First-principles data

Task: estimate the BEEF-vdW on rev-vdW-DF2 geometries result for an ordered monolayer of the sulfonic acid C12H26O3S (R-SO3H → RSO3* + H*, R = dodecyl, H* on a surface anion) on clean monoclinic HfO2(001) (remark: this kind of calculation missed its lab check; at one density or more, includes a rearrangement of the surface).
Answer: grafting density σ with the lower energy per molecule (tested at 2.53 and 3.79) 2.53 molecules/nm²

Q: What does BEEF-vdW on rev-vdW-DF2 geometries give for an ordered monolayer of the phosphonic acid C6H6F9O3P (R-PO(OH)2 → RPO3H* + ½ H2, R = 1H,1H,2H,2H-perfluorohexyl) on (111) face of bare copper (remark: this kind of calculation missed its lab check)?
A: The energetically most favorable coverage on a per-molecule basis (out of 2.6, 3.04 and 3.64) is 3.04 molecules/nm².

Task: estimate the r2SCAN+rVV10 on rev-vdW-DF2 geometries result for an ordered monolayer of the amine C12H27N (R-NH2 → RNH2*, R = dodecyl) on bare (0001)-oriented α-Al2O3 substrate (remark: this kind of calculation missed its lab check).
Answer: energetically most favorable coverage on a per-molecule basis (out of 2.56, 3.41 and 5.11) 2.56 molecules/nm²